Simulation summary

compound & space group & system & theory & remark & computed bandgap [eV] & experiment \\
\hline
Cs4TlAs3 & Pmm2 & - & PBEsol & - & 0.00 & - \\
Ba2AlSbO6 & Fm-3m & - & LDA & - & 1.45 & - \\
tetragonal F$_{6}$HgKLiRb & P4$_{2}$/mmc & - & PBEsol & - & 0.00 & - \\
tetragonal AlCo$_{2}$Rh & P4/mmm & - & HSE06 & - & 0.00 & - \\
monoclinic Ba$_{5}$S$_{6}$Sn & C2/m & +3% biaxial strain parallel to (100), zero out-of-plane strain & HSE06 & - & 2.85 & - \\
tetragonal CuFeS$_{2}$ (copper iron disulfide) & I-4 & - & r²SCAN & - & 0.39 & CuFeS2 (chalcopyrite, I-42d): band gap = 0.53 eV \\
hexagonal ZnSe (zinc(II) selenide) & P6$_{3}$mc & input structure: variant 1 in space group P63mc & GW (G0W0@r2SCAN) & - & 2.56 & ZnSe (cubic, F-43m): band gap = 2.8 eV \\
monoclinic Te$_{7}$Y$_{5}$ & C2/m & - & PBEsol & - & 0.00 & - \\
tetragonal Ga$_{2}$S$_{2}$Te & I4$_{1}$md & +1% [100] uniaxial strain & DSH & - & 3.49 & - \\
delafossite CuAlO2 & R-3m & +3% uniaxial strain along [1-100] & LDA & doubtful: the result may owe much to the strain of another method's geometry & 1.93 & - \\
orthorhombic AgMnTe$_{2}$Tl & F222 & under an applied pressure of 0.5 GPa & GW (G0W0@r2SCAN) & - & 1.40 & - \\
HgF & I4/mmm & at 1.5 GPa & RS-DDH & - & 2.61 & - \\